Computed values

## PbNbO3 (Pm-3m)
PBEsol+DMFT results
maximum dynamically screened moment of a d shell in the paramagnetic state: 0.179 μB
maximum instantaneous local moment of a d shell: 1.489 μB
quasi-particle mass in units of the bare band mass: 1.187

## L12 titanium trialuminide (Pm-3m), +4.5% [110]/[001] shear strain
PBEsol+DMFT results
maximum dynamically screened moment of a d shell in the paramagnetic state: 0.158 μB
maximum instantaneous local moment of a d shell: 1.656 μB
quasi-particle mass in units of the bare band mass: 1.129

## LaMo2Si2N (I4/mmm)
PBEsol+DMFT results
maximum dynamically screened moment of a d shell in the paramagnetic state: 0.082 μB
maximum instantaneous local moment of a d shell: 1.733 μB
quasi-particle mass in units of the bare band mass: 1.120

## LiRuAs (P-62m)
PBEsol+DMFT results
maximum dynamically screened moment of a d shell in the paramagnetic state: 0.043 μB
maximum instantaneous local moment of a d shell: 1.446 μB
quasi-particle mass in units of the bare band mass: 1.153

## zinc orthotitanate (Pbam), lattice fixed to that of Zn2HfO4
PBEsol+DMFT results
maximum dynamically screened moment of a d shell in the paramagnetic state: 0.013 μB
maximum instantaneous local moment of a d shell: 1.142 μB

## YNiB2 (Amm2)
PBEsol+DMFT results
maximum dynamically screened moment of a d shell in the paramagnetic state: 0.054 μB
maximum instantaneous local moment of a d shell: 1.073 μB
quasi-particle mass in units of the bare band mass: 1.095

## chromium phosphide (I4_1md), lattice fixed to that of VP
PBEsol+DMFT results
maximum dynamically screened moment of a d shell in the paramagnetic state: 0.546 μB
maximum instantaneous local moment of a d shell: 1.998 μB
quasi-particle mass in units of the bare band mass: 1.524

## Ca2NiPtN (P4/mmm)
PBEsol+DMFT results
maximum dynamically screened moment of a d shell in the paramagnetic state: 0.162 μB
maximum instantaneous local moment of a d shell: 0.967 μB
quasi-particle mass in units of the bare band mass: 1.321

## NbAu4 (I4/m), -2.4% strain applied along the [001] axis
PBEsol+DMFT results
maximum dynamically screened moment of a d shell in the paramagnetic state: 0.554 μB
maximum instantaneous local moment of a d shell: 1.864 μB
quasi-particle mass in units of the bare band mass: 1.289

## wolframite-type nickel molybdate, ε_biax = +2% in the (010) plane
PBEsol+DMFT results
remark: not the ground state
maximum dynamically screened moment of a d shell in the paramagnetic state: 1.844 μB
maximum instantaneous local moment of a d shell: 1.893 μB

## dititanium oxide (Pnnm)
PBEsol+DMFT results
maximum dynamically screened moment of a d shell in the paramagnetic state: 0.107 μB
maximum instantaneous local moment of a d shell: 1.582 μB
quasi-particle mass in units of the bare band mass: 1.213

## Sr2Pd3O5 (Cmmm)
PBEsol+DMFT results
maximum dynamically screened moment of a d shell in the paramagnetic state: 0.051 μB
maximum instantaneous local moment of a d shell: 0.807 μB
quasi-particle mass in units of the bare band mass: 1.130

## Hf3Ru (Immm)
PBEsol+DMFT results
maximum dynamically screened moment of a d shell in the paramagnetic state: 0.047 μB
maximum instantaneous local moment of a d shell: 1.474 μB
quasi-particle mass in units of the bare band mass: 1.016

## TiTaNbIr (F-43m), ε_biax = -1.5% in the (001) plane
PBEsol+DMFT results
maximum dynamically screened moment of a d shell in the paramagnetic state: 0.154 μB
maximum instantaneous local moment of a d shell: 1.722 μB
quasi-particle mass in units of the bare band mass: 1.098

## LiFe2Si (Fm-3m)
PBEsol+DMFT results
maximum dynamically screened moment of a d shell in the paramagnetic state: 0.945 μB
maximum instantaneous local moment of a d shell: 1.883 μB
quasi-particle mass in units of the bare band mass: 2.181

## InPbCrF6 (P3)
PBEsol+DMFT results
maximum dynamically screened moment of a d shell in the paramagnetic state: 2.954 μB
maximum instantaneous local moment of a d shell: 3.036 μB

## Mg4RhNi (I422)
PBEsol+DMFT results
maximum dynamically screened moment of a d shell in the paramagnetic state: 0.046 μB
maximum instantaneous local moment of a d shell: 0.886 μB
quasi-particle mass in units of the bare band mass: 1.102

## MoSi2-type Ti2Zn (I4/mmm)
PBEsol+DMFT results
maximum dynamically screened moment of a d shell in the paramagnetic state: 0.149 μB
maximum instantaneous local moment of a d shell: 1.697 μB
quasi-particle mass in units of the bare band mass: 1.188

## Hf3VC2N2 (P4mm)
PBEsol+DMFT results
maximum dynamically screened moment of a d shell in the paramagnetic state: 1.991 μB
maximum instantaneous local moment of a d shell: 2.409 μB

## Mn3Co4Ge (I4/mmm)
PBEsol+DMFT results
maximum dynamically screened moment of a d shell in the paramagnetic state: 3.364 μB
maximum instantaneous local moment of a d shell: 3.554 μB

## CoMn2Ni (P4/mmm)
PBEsol+DMFT results
remark: not the ground state
maximum dynamically screened moment of a d shell in the paramagnetic state: 1.520 μB
maximum instantaneous local moment of a d shell: 2.474 μB
quasi-particle mass in units of the bare band mass: 2.710

## Sc4Mn5RuSn2 (C2/m)
PBEsol+DMFT results
maximum dynamically screened moment of a d shell in the paramagnetic state: 3.201 μB
maximum instantaneous local moment of a d shell: 3.427 μB

## Sc4Nb4SnGe3 (I4mm)
PBEsol+DMFT results
maximum dynamically screened moment of a d shell in the paramagnetic state: 0.090 μB
maximum instantaneous local moment of a d shell: 1.727 μB
quasi-particle mass in units of the bare band mass: 1.035

## WCoNiSi3 (Pmm2)
PBEsol+DMFT results
maximum dynamically screened moment of a d shell in the paramagnetic state: 0.117 μB
maximum instantaneous local moment of a d shell: 1.351 μB
quasi-particle mass in units of the bare band mass: 1.108

## FeRhSi2 (P4/mmm)
PBEsol+DMFT results
maximum dynamically screened moment of a d shell in the paramagnetic state: 0.789 μB
maximum instantaneous local moment of a d shell: 1.761 μB
quasi-particle mass in units of the bare band mass: 2.038

## Cs2KMoBr6 (Fm-3m)
PBEsol+DMFT results
maximum dynamically screened moment of a d shell in the paramagnetic state: 2.858 μB
maximum instantaneous local moment of a d shell: 3.056 μB

## Li2PdF3Br (Amm2)
PBEsol+DMFT results
maximum dynamically screened moment of a d shell in the paramagnetic state: 0.774 μB
maximum instantaneous local moment of a d shell: 1.108 μB
quasi-particle mass in units of the bare band mass: 3.004

## Ti2CuAl3 (R-3m)
PBEsol+DMFT results
maximum dynamically screened moment of a d shell in the paramagnetic state: 0.384 μB
maximum instantaneous local moment of a d shell: 1.685 μB
quasi-particle mass in units of the bare band mass: 1.299

## MnFeAl2 (P4/mmm), (100) plane strained biaxially by +2%, remaining dimensions unchanged
PBEsol+DMFT results
maximum dynamically screened moment of a d shell in the paramagnetic state: 2.431 μB
maximum instantaneous local moment of a d shell: 2.864 μB

## Ba2Sr2CuPdO4Se2 (I-4m2)
PBEsol+DMFT results
maximum dynamically screened moment of a d shell in the paramagnetic state: 0.802 μB
maximum instantaneous local moment of a d shell: 0.934 μB

## YVN2 (P6_3/mmc)
PBEsol+DMFT results
maximum dynamically screened moment of a d shell in the paramagnetic state: 0.065 μB
maximum instantaneous local moment of a d shell: 1.713 μB

## HfTiLi2 (P4mm), lattice fixed to that of HfTiAg2
PBEsol+DMFT results
maximum dynamically screened moment of a d shell in the paramagnetic state: 0.278 μB
maximum instantaneous local moment of a d shell: 1.732 μB
quasi-particle mass in units of the bare band mass: 1.153